First-principles data

HfZr2Ru3(10-10) (P-3m1, #164), 7.9 Å film | HISS | N(E) within ~0.2 eV of EF: 0.450 states/eV per atom
Cd3HgS3Se (Amm2), neutral Cd-on-Hg antisite, 32-atom cell | HSE06 | calculated largest Eg near the Fermi energy: 1.525 eV | calculated E_gap (HOMO-LUMO): 1.525 eV
Cs2PtF6 (caesium hexafluoroplatinate(IV)) (P-3m1, #164), Sr_Cs defect, 16.7% Sr | AM05 | total magnetization of the cell: 1 μB | largest single-site spin moment (m_max): 0.200 μB
Ga4NPAs2 (Amm2), Te substituting for As, 1 in 8 | r2SCAN | cell length a: 3.808 angstrom | unit-cell parameter b: 7.571 angstrom | c-axis length: 10.75 angstrom | doped-site bond distance d_avg, averaged over the 4 nearest neighbours: 2.635 angstrom | change in average atomic volume: 2.092 %